DFT results

According to r2SCAN+rVV10, the reaction Ge-O + HBr → Ge-Br + H-O of one molecule with one Ge-O bond in non-crystalline GeO2 (attack at the Ge of one GeO4 unit, 1.74 Å bond taken as typical, leaving O shared by 2 Ge with a bridging angle of 127°) (remark: not checked against measurements; a learned potential made the glass) has a pre-reactive complex energy relative to the separated reactants (free molecule and empty glass) of -0.47 eV.
At the rev-vdW-DF2 level, a 4-atom Co cluster on α-cristobalite SiO2(101) with 4.9 NH2 per nm² (lowest form found, unreacted with the surface) (remark: the same calculation in r2SCAN+rVV10 missed its lab check; may include a change of the surface itself; rests on an intact structure that is metastable against reacting with the surface; the surface is metastable, as it has a lower form) shows a cluster binding energy per atom vs. separated adatoms on the surface (positive = bound) of 0.89 eV, an E_(N−1) + E_1 − E_N (adsorbed clusters and isolated adatom) of 1.76 eV, a ΔE per atom relative to bulk metal of 2.44 eV, an E_bind per atom, free-atom reference (positive = stable) of 2.73 eV and a splitting energy into 2-atom + 2-atom adsorbed clusters of 2.39 eV.
At the LAK on r2SCAN geometries level, a Ga atom (bonded to 4 O; 2.62 Å from the defect) at interstitial H (charge +1; as a hydroxyl; nearest metals Ga at 2.5 Å, Ga at 2.6 Å, In at 2.7 Å, Ga at 3.2 Å and Ga at 3.4 Å) in amorphous In-Ga mixed oxide with a molar In-to-Ga ratio of 1:5 (remark: such values missed their lab check; a learned potential made the glass; includes a lasting rearrangement of the glass) shows a C_Q (e²qQ/h) of ⁷¹Ga of 17.3 MHz.
According to HISS, substitutional Re on the Mg site (Re_Mg) in periclase (magnesium oxide) (spin state with total moment 2 μB for defect charge +3 and 3 μB for defect charge +2) (remark: such values missed their lab check) has a vertical PL energy, conduction band electron captured by the defect at q = +3 of 5.04 eV, a vertical optical ionization energy, electron to the conduction band, initial charge state +2 of 7.61 eV, a vertical emission energy for radiative hole capture at charge state +2 of 0.20 eV and an E_abs for hole photoemission to the valence band from q = +3 (vertical) of 2.77 eV.